First-principles data

When the gas-phase reaction SiH2FBr⁻ → SiH2F + Br⁻ is calculated with ωB97M-V//ωB97X-D3(BJ) (remark: not checked against measurements), the ΔE of dissociation at 0 K is 0.96 eV.
We ran HSE06 on r²SCAN geometries on an In atom (neighbours O at 2.05, 2.10, 2.15, 2.17 and 2.37 Å; nearest metal Ga at 3.03 Å; 4.1 Å from the defect) at an O vacancy holding one H (charge 0; as H on metal; the missing O was bonded to 1 In, 1 Ga and 1 Zn; nearest metals Zn at 1.7 Å, In at 2.0 Å, Ga at 2.4 Å, Ga at 3.4 Å and Ga at 3.6 Å) in amorphous InGaZnO4 (cooled at 3 K/ps) (remark: not checked against measurements; a learned potential made the glass; this method's Ga and In couplings were 30 to 70% too small in two measured radicals; the isotropic part lacks core polarization; this form is never the stable one in HSE06) and found that its ¹¹⁵In hyperfine tensor average (Axx + Ayy + Azz)/3 is 43.7 MHz, its A_min(¹¹⁵In) (hyperfine principal value of smallest magnitude) is 42.9 MHz, its ¹¹⁵In hyperfine coupling tensor principal component (intermediate in magnitude) is 43.3 MHz and its ¹¹⁵In A-tensor principal value (largest by absolute value) is 44.8 MHz.